Computed values

Formula	Symmetry	expt.	Functional	Bulk modulus K [GPa]
monoclinic Ti₄HfN₄	C2/m, #12	-	DFT (r2SCAN)	233
NbCuSi	Pnma	-	DFT (r2SCAN)	194
tetragonal CoMg₃Sc₄	P4/mmm, #123	-	DFT (r2SCAN)	57
Sc2GaS	Cmcm	-	r2SCAN+rVV10	96
tetragonal PbCaTe₂	I4₁/amd, #141	-	r2SCAN+rVV10	43
cubic Fe₃Mn	Pm-3m, #221	-	DFT (r2SCAN)	155
monoclinic SnSiTe₃	C2/m, #12	-	r2SCAN+rVV10	22
rhombohedral Pb₂Pt₃Te₂	R-3m, #166	-	DFT (r2SCAN)	58
cubic Co₅Fe₁₁	Pm-3m, #221	-	DFT (r2SCAN)	200
hexagonal InCu₄Mn	P6₃mc, #186	-	DFT (r2SCAN)	127
chalcopyrite silver gallium sulfide	-	bulk modulus 60 GPa (isothermal, static compression)	r2SCAN+rVV10	72
trigonal FeSrSbO₆	P312, #149	-	DFT (r2SCAN)	107
trigonal GaVTiC	P-3m1, #164	-	DFT (r2SCAN)	169
BiSc2O2	I4/mmm	-	r2SCAN+rVV10	89
hexagonal ordered Ti₂Ga₀.₅Al₀.₅N	P-6m2, #187	-	DFT (r2SCAN)	169
tetragonal AgKSe	P4/nmm, #129	-	DFT (r2SCAN)	30